Calculated properties

TiAl3-type Pd3Tl
functional: GGA-PBEsol
logarithmic average phonon frequency ω_log with spin-orbit coupling: 12.3 meV
λ⟨ω²⟩ with SOC: 26 meV²

BaPtAs in P-6m2
functional: GGA-PBEsol
logarithmic average phonon frequency ω_log with spin-orbit coupling: 8.6 meV
intrinsic London penetration depth including spin-orbit interaction: 64 nm
coherence length ξ of the defect-free superconductor with spin-orbit interaction: 62 nm
spread of SC gap Δ(k) over the FS (w/ SOC): 44 %
λ⟨ω²⟩ with SOC: 102 meV²